Computed values

[hybrid DFT (HSE06)] cubic perovskite sodium magnesium fluoride: theoretical VBM–CBM gap = 8.4 eV
[GW (G0W0@HSE06)] orthorhombic Ta2SbO6F (Imma, orthorhombic), start: HSE06: theoretical VBM–CBM gap = 4.1 eV
[DFT (r2SCAN)] tetragonal SrNi2GeAs (I4mm, tetragonal): theoretical VBM–CBM gap = 0.0 eV
[hybrid DFT (HSE06)] monoclinic Ca4PI5 (C2/m, monoclinic): theoretical VBM–CBM gap = 3.0 eV